Calculated properties

Cu2SnPS4F [P2, monoclinic] was studied in r²SCAN+rVV10, where its V/N equals 19 Å³ per atom.